Crystal, System, Functional, Remark, Result
Si–N bond scission by N(CH₃)₄⁺/OH⁻ in water for the Si(NH₂)₃-NH₂ cluster model of silicon nitride, "3 further explicit waters, etchant at 1 mol/L, its parts already together, associative path", r2SCAN-D4/SMD//B3LYP-D4, this method missed its lab check, "Gibbs free energy of the reactant complex relative to the separated reactants at 25 °C 20.8 kJ/mol; Gibbs free energy change at 25 °C from the separated reactants to transition state 1 (Si-O bond-forming step) 64.3 kJ/mol; ΔG(INT1, adduct) at 25 °C relative to separated reactants 39.2 kJ/mol; ΔG(IM2) relative to isolated reactants (adduct, T = 25 °C) 10.0 kJ/mol; Gibbs free energy of TS3 (Si-N bond cleavage) relative to the separated reactants at 25 °C 11.1 kJ/mol; G(product complex) − G(separated reactants) at 25 °C -43.4 kJ/mol"
aqueous cleavage of the Hf-N bond of Hf(NH2)3-NHHf(NH2)3 (a cluster model of a nitrogen-rich nitride of Hf) by F⁻, "3 further explicit waters, etchant at 1 mol/L, a path on which the metal first binds the new group", LC-ωPBE-D3(BJ)/SMD//B3LYP-D4, "this method missed its lab check; includes the metal's uptake of water; the metal may hold too few waters; forms with a further bridge, which can be much lower, were left out", "Gibbs free energy of the reactant complex relative to the separated reactants at 25 °C -264.4 kJ/mol; Gibbs free energy change at 25 °C from the separated reactants to transition state 1 (Hf-F bond-forming step) -238.2 kJ/mol; Gibbs free energy of the intermediate (bond intact, new non-water ligand on the metal) relative to the separated reactants at 25 °C -295.2 kJ/mol; ΔG(isolated reactants → transition state 2) for cleavage of the Hf–N bond at 25 °C -260.8 kJ/mol; G(product complex) − G(separated reactants) at 25 °C -291.2 kJ/mol"
wet-etch step in which aqueous HF₂⁻ breaks the Si-O bond of the SiO₂ cluster model Si(OH)₂F-OSiH₃, "3 further explicit waters, etchant at 1 mol/L, associative path", r2SCAN-D4/SMD//B3LYP-D4, this method missed its lab check, Gibbs free energy of the reactant complex relative to the separated reactants at 25 °C -0.2 kJ/mol; Gibbs free energy change at 25 °C from the separated reactants to transition state 1 (Si-F bond-forming step) 19.5 kJ/mol; Gibbs free energy of the intermediate (adduct) relative to the separated reactants at 25 °C -1.7 kJ/mol; free-energy change from the separated reactants to the second transition state (Si–O bond scission accompanied by hydrogen transfer) at 25 °C 30.8 kJ/mol; G(product complex) − G(separated reactants) at 25 °C -2.9 kJ/mol
"Si(OH)F₂-SiH₃ + HO₂⁻ reaction in water (Si–Si bond oxidation, silicon cluster model)", "3 further explicit waters, etchant at 1 mol/L, multistep oxidation", PBE0-D3(BJ)/SMD//B3LYP-D4, this method missed its lab check, "Gibbs free energy of the reactant complex relative to the separated reactants at 25 °C -31.2 kJ/mol; Gibbs energy change at 25 °C on going from the separated reactants to transition state 1 (Si-O formation accompanied by 2 H transfers) 2.7 kJ/mol; Gibbs free energy of the intermediate (adduct) relative to the separated reactants at 25 °C -35.2 kJ/mol; ΔG‡ of TS2 for Si–O formation with Si–Si cleavage, O–O cleavage and H transfer at 25 °C, measured from the separated reactants -17.1 kJ/mol; G(product complex) − G(separated reactants) at 25 °C -560.3 kJ/mol"
the aqueous cleavage of the Si-N bond of Si(NHSiH3)(NH2)2-NH2 (a cluster model of silicon nitride) by acid hydrolysis with H3O⁺, "3 further explicit waters, etchant at 1 mol/L, associative path", LC-ωPBE-D3(BJ)/SMD//B3LYP-D4, this method missed its lab check, "Gibbs free energy of the reactant complex relative to the separated reactants at 25 °C -22.1 kJ/mol; Gibbs free energy change at 25 °C from the separated reactants to transition state 1 (Si-O bond-forming step) -4.9 kJ/mol; ΔG(INT1, adduct) at 25 °C relative to separated reactants -11.9 kJ/mol; ΔG(IM2) relative to isolated reactants (adduct, T = 25 °C) -2.7 kJ/mol; Gibbs free energy of the third intermediate (adduct) relative to the separated reactants at 25 °C -77.3 kJ/mol; ΔG‡ of TS4 (Si–N bond scission) measured from the separated reactants at 25 °C -47.7 kJ/mol"
H₃PO₄-assisted hydrolysis of the Ge–Ge bond in the germanium cluster model GeH₂(GeH₃)-GeH₃ in aqueous solution, "3 further explicit waters, etchant at 1 mol/L, direct path with no adduct", ωB97M-V/C-PCM//B3LYP-D4, this method missed its lab check, "Gibbs free energy of the reactant complex relative to the separated reactants at 25 °C 41.9 kJ/mol; free energy of TS1 (forming Ge-O, breaking Ge-Ge) relative to isolated reactants at 25 °C 190.7 kJ/mol; ΔG of the intermediate vs. separated reactants (bond broken, new group bound to the center, 25 °C) 172.9 kJ/mol; G(product complex) − G(separated reactants) at 25 °C 62.2 kJ/mol"
"Si-C bond breaking by acid hydrolysis (H₃O⁺, aqueous) in the Si(CH₃)₂(OH)-CH₃ cluster model of a low-dielectric-constant organosilicate", "3 further explicit waters, etchant at 1 mol/L, dissociative path", DLPNO-CCSD(T)/CBS//B3LYP-D4 plus ωB97M-V/SMD solvation, "this method missed its lab check; probably too high, as the hydronium must stay beside the bond", "Gibbs free energy of the reactant complex relative to the separated reactants at 25 °C 32.3 kJ/mol; Gibbs energy of the first transition state relative to the separated reactants (Si-C breaks and 2 H transfers, 25 °C) 169.7 kJ/mol; Gibbs energy of the first intermediate relative to the separated reactants (with the bond broken and nothing in its place, 25 °C) 121.6 kJ/mol; second-intermediate free energy ΔG measured from the separate reactants at 25 °C (bond ruptured, nothing bound in its place) 122.2 kJ/mol; G(product complex) − G(separated reactants) at 25 °C -60.4 kJ/mol"
the aqueous cleavage of the Si-O bond of Si(OSiH3)2F-OSiH3 (a cluster model of SiO2) by H2SO4, "3 further explicit waters, etchant at 1 mol/L, its parts already together, associative path", PBE0-D3(BJ)/SMD//B3LYP-D4, this method missed its lab check, "Gibbs free energy of the reactant complex relative to the separated reactants at 25 °C 35.3 kJ/mol; Gibbs free energy change at 25 °C from the separated reactants to transition state 1 (Si-O bond-forming step) 69.8 kJ/mol; ΔG(INT1, adduct) at 25 °C relative to separated reactants 65.5 kJ/mol; ΔG(IM2) relative to isolated reactants (adduct, T = 25 °C) 78.3 kJ/mol; G(product complex) − G(separated reactants) at 25 °C 44.3 kJ/mol"
the aqueous cleavage of the Ti-O bond of Ti(OH)3-OTi(OH)3 (a cluster model of TiO2) by HF with H3O⁺, "3 further explicit waters, etchant at 1 mol/L, its parts already together, a path on which the metal first binds the new group", PBE0-D3(BJ)/SMD//B3LYP-D4, "this method missed its lab check; includes the metal's uptake of water; the metal may hold too few waters; forms with a further bridge, which can be much lower, were left out", "Gibbs free energy of the reactant complex relative to the separated reactants at 25 °C -13.9 kJ/mol; ΔG‡(TS1) vs. separated reactants (Ti–F formation + H transfer, 25 °C) -8.3 kJ/mol; Gibbs energy change at 25 °C from the separated reactants to the first intermediate (bond uncleaved, metal bearing a new group other than water) -53.4 kJ/mol; ΔG of TS2 vs. separated reactants (H transfer, 25 °C) -17.0 kJ/mol; ΔG(IM2) relative to isolated reactants (bond unbroken, new metal-bound group other than H₂O, T = 25 °C) -23.6 kJ/mol; Gibbs free energy of TS3 (Ti-O bond cleavage) relative to the separated reactants at 25 °C -5.8 kJ/mol"
aqueous cleavage of the Si-N bond of Si(SiH3)(NH2)2-NHSiH3 (a cluster model of silicon-rich nitride) by HF2⁻, "3 further explicit waters, etchant at 1 mol/L, associative path", r2SCAN-D4/SMD//B3LYP-D4, this method missed its lab check, "Gibbs free energy of the reactant complex relative to the separated reactants at 25 °C 19.0 kJ/mol; Gibbs free energy change at 25 °C from the separated reactants to transition state 1 (Si-F bond-forming step) 25.9 kJ/mol; ΔG(INT1, adduct) at 25 °C relative to separated reactants -39.2 kJ/mol; ΔG‡(TS2) with respect to the separated reactants for Si–F bond formation at 25 °C 21.2 kJ/mol; ΔG(IM2) relative to isolated reactants (adduct, T = 25 °C) -8.9 kJ/mol; Gibbs free energy of TS3 (H transfer) relative to the separated reactants at 25 °C 8.9 kJ/mol"
aqueous-phase H₂O₂/NH₃ oxidation of the Si–Si bond in a Si(SiH₃)₂(OH)-SiH₃ cluster representing silicon, "3 further explicit waters, etchant at 1 mol/L, its parts already together, multistep oxidation", r2SCAN-D4/SMD//B3LYP-D4, this method missed its lab check, "Gibbs free energy of the reactant complex relative to the separated reactants at 25 °C 3.9 kJ/mol; ΔG‡(TS1) vs. separated reactants (Si–O formation + H transfer, 25 °C) 45.2 kJ/mol; Gibbs free energy of the intermediate (adduct) relative to the separated reactants at 25 °C 33.7 kJ/mol; ΔG‡ of TS2 for Si–O formation with Si–Si cleavage, O–O cleavage and H transfer at 25 °C, measured from the separated reactants 20.0 kJ/mol; G(product complex) − G(separated reactants) at 25 °C -496.3 kJ/mol"
nucleophilic attack by F⁻(aq) on the SiON model cluster Si(OSiH₃)₂(OH)-NHSiH₃ with rupture of the Si–N bond, "3 further explicit waters, etchant at 1 mol/L, associative path", ωB97M-V/C-PCM//B3LYP-D4, this method missed its lab check, "Gibbs free energy of the reactant complex relative to the separated reactants at 25 °C 22.1 kJ/mol; Gibbs free energy change at 25 °C from the separated reactants to transition state 1 (Si-F bond-forming step) 36.1 kJ/mol; ΔG(INT1, adduct) at 25 °C relative to separated reactants 18.5 kJ/mol; ΔG of TS2 vs. separated reactants (H transfer, 25 °C) 61.3 kJ/mol; ΔG(IM2) relative to isolated reactants (adduct, T = 25 °C) 52.7 kJ/mol; Gibbs free energy of TS3 (H transfer) relative to the separated reactants at 25 °C 55.4 kJ/mol"